Calculated properties

| Crystal | Space group | System | Theory | Remark | Result |
|---|---|---|---|---|---|
| Mg2PBr | R3m | - | SevenNet-0+D3(BJ) (machine-learned potential) | - | formation energy -0.84 eV per atom |
| α-BeCl2 | Ibam | - | r2SCAN+D3(BJ) | without LO-TO splitting | highest zone-center phonon 693 cm⁻¹ |
| MgZnO2 (magnesium zinc oxide) | Pmn2_1 | biaxially strained by -2% in the (001) plane | DFT (PBEsol) | - | volume 11.6 Å³ per atom |
| Na2ZrMoO6 (sodium zirconium molybdenum oxide) | R3 | - | DFT (PBEsol) | doubtful | lattice constant c 13.75 Å; mean distance from the Zr site to its 6 nearest neighbours 2.090 Å |
| AsP | - | sheet, in-plane ε_xx = ε_yy = +1.5% | rSCAN | - | calculated smallest direct gap 1.069 eV |
| Hf3GeO8 | Pmm2 | - | HSE06@PBE | - | calculated smallest direct gap 3.638 eV |
| LaY3O6 (lanthanum yttrium oxide) | R3 | biaxially strained by +2.4% in the (0001) plane | DFT (PBEsol) | - | hole mass (harmonic mean over directions) 2.132 m_e; energy relative to the unstrained cell 14.94 meV/atom; mean in-plane stress, positive in tension 6.816 GPa |
| BiScO3 | R3c | on the lattice of BiFeO3 | hybrid DFT (HSE06) | - | calculated smallest direct gap 4.078 eV |